First-principles data

Within rev-vdW-DF2//r2SCAN+rVV10, (cyclopentadienyl)tris(dimethylamido)hafnium adsorbed on a full inhibitor layer of acetylacetone (enol) (bound by Hacac → C5H7O2* + ½ H2; 2.7 per nm²), less one molecule per cell, on bare Cu(111) (1.48 nm² cell) (remark: not checked against measurements) is found to have a molecular adsorption energy (negative if bound) of -0.93 eV.
Within B3LYP-D4/C-PCM with no outer waters, [Ga(C3H2O4)(OH)(H2O)3] (solvent: water) (octahedral, singlet, ligand bound by 2 carboxyl O; ligand, in any protonation state: malonate) is found to have a highest harmonic wavenumber of 3824 cm-1.
HfSiSe in P4/nmm (r2SCAN structure) was studied in HSE06 + Boltzmann transport with a constant mean free path (remark: the same calculation in r2SCAN missed its lab check; so anisotropic that a polycrystal's value can lie far from the mean), where its apparent carrier density from the size of the mean Hall coefficient at 295 K equals 0.341 ×10²² cm⁻³ and its Hall mobility at 295 K per nm of mean free path equals 5.75 cm²/(V s).
Within scalar-relativistic r2SCAN, an isolated Co⁰–Te⁰ atom pair (lowest electronic state found, the interaction energy over the bare nuclei's repulsion) (remark: not checked against measurements; r2SCAN's free Co atom has a configuration that isn't the lowest in CCSD(T)) is found to have a screening function (1.6 Å apart) of 0.000613, a screening function (1.8 Å apart) of 5.59e-05, a screening function (2 Å apart) of -0.000215 and a screening function (2.2 Å apart) of -0.000327.
adsorbed SiCl4 on clean GaP(110) (coverage 0.80 per nm², reacted: split into SiCl3 (on P) and Cl (on Ga), 1 Si-Cl bond opened) was studied in RPBE-D3//r2SCAN+rVV10 (remark: the same calculation in r2SCAN+rVV10 missed its lab check; other products may be lower), where its reactive adsorption energy from the gas (negative if exothermic) equals -1.29 eV.
gaseous SeMeCl (name: chloro(methyl)selenium) was studied in B2GP-PLYP-D3(BJ)//ωB97X-D3(BJ) (remark: not checked against measurements; spin-contaminated), where its anion vertical detachment energy equals 2.87 eV.
Within PBEsol ΔSCF on r2SCAN+rVV10 geometries, a Si atom (in C4H12N2Si; bonded to 2 N, and to O and Ru of the surface) of reacted SiH2(NMe2)2 (split into C4H12N2Si (on O and Ru) and 2 × H (on Ru)) on Ru(0001), with a quarter layer of O in hcp hollows (2×2) (coverage 0.99 per nm²) (remark: not checked against measurements; other products may be lower) is found to have a core-level Si 2p3/2 binding-energy shift (relative to Si bonded to 2 H and 2 N in gaseous SiH2(NMe2)2, after adding the adsorbate-free surface's work function) of -0.56 eV.
the reaction Ta(NH)Br5* → TaBr5* + NH* on N-terminated ε-TaN(10-11) was studied in harmonic transition-state theory on r2SCAN+rVV10//rev-vdW-DF2 (remark: the same calculation in rev-vdW-DF2 missed its lab check on barriers; only an estimate, as no saddle converged; a reactant or product has no intact minimum; further bonds break past the saddle), where its log10 of the forward rate constant in s⁻¹ (200 °C) equals 5.8, its log10 of the forward rate constant in s⁻¹ (300 °C) equals 6.9 and its log10 of the forward rate constant in s⁻¹ (400 °C) equals 7.8.
F⁻ formation from gaseous CoF(NH2) by electron-induced ion-pair dissociation, leaving Co(NH2)⁺ was studied in CCSD(T)//ωB97X-D3(BJ) (remark: not checked against measurements), where its thermochemical threshold energy at 0 K equals 9.48 eV.
solid Al(C3H9As)Br3 (C3H9As has SMILES C[As](C)C) (molecular crystal, space group P21/m, 2 formula units per primitive cell, hypothetical packing copied from the Ga analogue) was studied in r2SCAN-D4//rev-vdW-DF2 (remark: the same calculation in rev-vdW-DF2 missed its lab check on differences between like compounds; melting and decomposition are ignored; this method overstates metal-organics' vapor pressures, on average over tenfold), where its log10 of the vapor pressure in Pa (25 °C) equals -0.2, its log10 of the vapor pressure in Pa (75 °C) equals 2.1, its log10 of the vapor pressure in Pa (125 °C) equals 3.8, its log10 of the vapor pressure in Pa (175 °C) equals 5.1 and its sublimation temperature at a vapor pressure of 1 Torr equals 349 K.
A Sn_Al center in corundum (Al2O3) (in its lowest form at each charge) was studied in HSE06 (remark: not checked against measurements), where its transition level above the valence band top at a hydrostatic volume change of -1.5% (+1/-1) equals 5.947 eV, its transition level above the valence band top at a hydrostatic volume change of +1.5% (+1/-1) equals 5.757 eV, its transition level above the valence band top at -2% biaxial strain in the (001) plane (+1/-1) equals 6.118 eV, its transition level above the valence band top at +2% biaxial strain in the (001) plane (+1/-1) equals 5.385 eV, its transition level above the valence band top at -1% strain under uniaxial stress along [100] (+1/-1) equals 5.895 eV and its transition level above the valence band top at +1% strain under uniaxial stress along [100] (+1/-1) equals 5.767 eV.
Within r2SCAN, wurtzite GaN with Sc on 33.3% of the cation sites ((0001) film at +3% biaxial strain, one quasi-random Ga32Sc16N48 cell) (remark: not checked against measurements) is found to have a lattice constant a of 3.404 Å and a lattice constant c of 5.035 Å.
An O atom (bonded to 2 In and 1 Zn; 3.92 Å from the defect) at an O vacancy holding one H (charge -1; as H on metal; the missing O was bonded to 2 In and 1 Zn; nearest metals Zn at 1.4 Å, Ga at 1.5 Å, In at 2.4 Å, Zn at 2.9 Å and Zn at 3.5 Å) in InGaZnO4 (amorphous, quench rate = 3 K/ps) was studied in LAK on r2SCAN geometries (remark: such values missed their lab check; a learned potential made the glass; metals trap two of the electrons, and in HSE06 such forms are almost never as stable as charge +1), where its quadrupole coupling C_Q of ¹⁷O equals 4.20 MHz.
Within r2SCAN, tetragonal P42/nmc HfO2 co-doped with Sc on 3.12% of cation sites and F on 1.56% of anion sites (stress-free, one quasi-random Hf31ScO63F cell) (remark: the same calculation in r2SCAN+rVV10 missed its lab check; the tetragonal cell has distorted in this method) is found to have an energy relative to the polar Pca21 phase of 73.7 meV per formula unit.
Within HSE06 (relaxed in HSE06), interstitial N2 in amorphous In-Ga-O (In:Ga = 1:2) (at a site beside a void where it rests at charge 0 as an N2 molecule, with N bonded to In at 2.56 Å, and N bonded to no metal, Fermi level at the conduction band minimum, against N2 gas) (remark: a learned potential made the glass; not checked against measurements; without dispersion; one site in one model) is found to have a formation energy (charge 0) of 1.90 eV.
Within optB88-vdW//rev-vdW-DF2, the reaction CH3CH* → CH3* + CH* on Si-terminated HfSi(210) (axes b < c < a) (remark: not checked against measurements) is found to have a reaction energy (each species adsorbed separately) of 0.55 eV.
BF3 adsorbed on amorphous SiO2 with 4.1 OH per nm² (coverage 0.69 per nm², intact) was studied in RPBE-D3//r2SCAN+rVV10 (remark: the same calculation in r2SCAN+rVV10 missed its lab check; one small patch, and a learned potential made the glass; the surface is metastable, as it has a lower form; at best metastable, as a reacted form is lower in r2SCAN+rVV10), where its adsorption energy (negative if bound) equals -0.46 eV.
An O atom (bonded to 2 Ga and 1 Zn; to 1 In, 2 Ga and 1 Zn without the defect; 2.57 Å from the defect) at interstitial H (charge +1; as a hydroxyl; nearest metals Zn at 2.3 Å, Zn at 2.6 Å, Zn at 2.6 Å, In at 2.7 Å and In at 2.8 Å) in amorphous In-Ga-Zn-O (In:Ga:Zn = 1:1:2) was studied in HSE06 on r2SCAN geometries (remark: such values missed their lab check; a learned potential made the glass), where its quadrupole coupling C_Q of ¹⁷O equals 4.55 MHz.
Within r2SCAN, an In atom (neighbours O at 2.08, 2.16, 2.18, 2.19 and 2.33 Å; nearest metal Zn at 3.12 Å; 2.14 Å from the defect) at an O vacancy (charge +1; the missing O was bonded to 3 In; nearest metals In at 1.9 Å, In at 2.0 Å, In at 2.1 Å, In at 3.5 Å and In at 3.8 Å) in indium zinc oxide (amorphous, 5 In per 1 Zn) (remark: not checked against measurements; a learned potential made the glass; it may ionize in a larger cell; this method's Ga and In couplings were 30 to 70% too small in two measured radicals; the isotropic part lacks core polarization; this form is never the stable one in HSE06) is found to have an isotropic ¹¹⁵In hyperfine coupling of 537 MHz, a principal ¹¹⁵In hyperfine value (smallest in size) of 521 MHz, a principal ¹¹⁵In hyperfine value (middle in size) of 523 MHz and a principal ¹¹⁵In hyperfine value (largest in size) of 568 MHz.
Within LAK on r2SCAN geometries, an O atom (bonded to 2 Ga and 2 Zn; to 1 Ga and 3 Zn without the defect; 1.65 Å from the defect) at an O vacancy holding one H (charge -1; as H on metal; the missing O was bonded to 1 Ga and 3 Zn; nearest metals Ga at 1.6 Å, Zn at 1.6 Å, Ga at 2.0 Å, Ga at 3.2 Å and Ga at 3.3 Å) in amorphous In-Ga-Zn-O (In:Ga:Zn = 1:3:2) (remark: such values missed their lab check; a learned potential made the glass; it may ionize in a larger cell; metals trap two of the electrons, and in HSE06 such forms are almost never as stable as charge +1; the sign means little, as η is near 1) is found to have a quadrupole coupling C_Q of ¹⁷O of 2.65 MHz.
An O atom (bonded to 2 In, 1 Ga and 1 Zn; 2.85 Å from the defect) at an O vacancy holding two H (charge +2; as one H on metal and a hydroxyl; the missing O was bonded to 1 In and 3 Zn; nearest metals Zn at 1.7 Å, Zn at 2.2 Å, Zn at 2.2 Å, In at 2.5 Å and Zn at 3.0 Å) in amorphous In-Ga-Zn-O (In:Ga:Zn = 2:1:3) was studied in LAK on r2SCAN geometries (remark: such values missed their lab check; a learned potential made the glass), where its quadrupole coupling C_Q of ¹⁷O equals 1.29 MHz.
the H interstitial at the SiO2/Si0.5Ge0.5(001) interface (Si0.5Ge0.5 strained to Si) (5.6 Å into the amorphous SiO2 from interface 1, bonded to 1 O at charge +1, bonded to 1 Si at charge -1) was studied in TASK (remark: one site in one model; one charge is only metastable; its depth differs with its charge; the same calculation in HSE06 missed its lab check), where its transition level above valence band of Si0.5Ge0.5 (+1/-1) equals -0.02 eV and its transition level above valence band of Si0.5Ge0.5 (0/-1) equals -0.74 eV.
Within PBE0-D3(BJ)//ωB97X-D3(BJ), the gas-phase dissociative electron attachment e⁻ + Ta(NEtMe)2 → Ta(NEtMe) + NEtMe⁻ (remark: not checked against measurements) is found to have a thermochemical threshold energy at 0 K of 3.40 eV.
a shorted SrRuO3(001)/PbTiO3(001)/SrRuO3(001) MFM stack (tetragonal P4mm ferroelectric, SrO electrode termination) (17 cation planes thick, ending in TiO2, cubic perovskite SrRuO3 strained to fit the film, abrupt single-domain model, with Zr in place of all the outermost cations at its top interface, polarized away from the top interface) was studied in r2SCAN+rVV10 (remark: not checked against measurements; carriers spilled into the film in r2SCAN+rVV10, so barriers and fields reflect a pinned band edge, not the interface), where its out-of-plane zero-field polarization of the structure in the film's middle equals 67.9 μC/cm².
The reaction H(g) + CH3* → CH2* + H2(g) (abstraction by a radical) at a surface C atom at a step's edge on 4H-SiC(0001) with single-bilayer steps and hydrogen passivation everywhere but the reaction site (a neighbouring C bears H, 2.62 nm² cell) was studied in transition-state theory on ωB97M-V//r2SCAN+rVV10 with a CCSD(T) cluster correction (remark: r2SCAN+rVV10 missed its lab check on barriers), where its log10 of the rate of crossing the barrier in s⁻¹ (from the gas at 1 Torr, per free site, 1100 °C) equals 3.9, its log10 of the rate of crossing the barrier in s⁻¹ (from the gas at 1 Torr, per free site, 1350 °C) equals 4.1 and its log10 of the rate of crossing the barrier in s⁻¹ (from the gas at 1 Torr, per free site, 1600 °C) equals 4.3.
Within PBE0-D3(BJ)//ωB97X-D3(BJ), the gas-phase dissociative electron attachment e⁻ + RuCp(CO) → Ru(CO) + Cp⁻ (remark: not checked against measurements) is found to have a thermochemical threshold energy at 0 K of 1.74 eV.
Within ωB97M-V//ωB97X-D3(BJ), gaseous InMe(NHtBu) (name: (tert-butylamido)(methyl)indium) is found to have a In 5s share of the extra electron's orbital in the relaxed anion of 35 %, a In 5p share of the extra electron's orbital in the relaxed anion of 30 %, a C 2p share of the extra electron's orbital in the relaxed anion of 19 %, a share of the extra electron's orbital in the relaxed anion that lies outside the free atoms' occupied shells of 6 % and a root-mean-square radius of the extra electron's orbital in the relaxed anion of 2.2 Å.
Within HSE06, a F_O center in zircon-type ZrSiO4 is found to have a distance from the F atom to its nearest neighbour, Si (charge +1) of 1.67 Å, a displacement of the F atom from the lattice site (charge +1) of 0.15 Å, a distance from the F atom to its nearest neighbour, Zr (charge -1) of 2.07 Å and a displacement of the F atom from the lattice site (charge -1) of 0.14 Å.
the reaction NH3* + Cl* → NH2* + HCl* on Mo/Si-terminated tetragonal MoSi2(110) was studied in RPBE//rev-vdW-DF2 (remark: not checked against measurements), where its reaction energy (each species adsorbed separately) equals 1.37 eV.
Within r2SCAN+rVV10, the etch step *OH + *OH → *O + H2O(g) (H2O forming from OH and a neighbouring OH; once the site has reacted with 2 HF) on bare rutile TiO2(110) (1.15 nm² cell) (remark: sensitive to the slab's thickness) is found to have a O-H distance at the transition state (a bond that the reaction forms) of 1.26 Å, a O-H distance at the transition state (a bond that the reaction breaks) of 1.23 Å, a O-Ti distance at the transition state (a bond that the reaction breaks, shorter of two) of 2.11 Å, a O-Ti distance at the transition state (a bond that the reaction breaks, longer of two) of 2.66 Å and a lower bound on the transition state's imaginary frequency of 1284 cm-1.
Within rev-vdW-DF2 on r2SCAN+rVV10 geometries, the reaction Al-O + H2O → Al-OH + H-O of one molecule with one Al-O bond in amorphous phase of Zr2Al2O7 (lowest found in a search over such bonds) (remark: the same calculation in r2SCAN+rVV10 missed its lab check on reaction energies; a learned potential made the glass; the search is unsure in glasses with a metal; the attacked bond doesn't fully break) is found to have a reaction energy (from the free gas and the empty glass, negative if favourable) of -0.53 eV.
the gas-phase reaction Ga(OtBu)3 → Ga(OtBu)2 + OtBu was studied in CCSD(T)//PBE0-D3(BJ) (remark: not checked against measurements), where its bond dissociation enthalpy at 298 K equals 399.6 kJ/mol.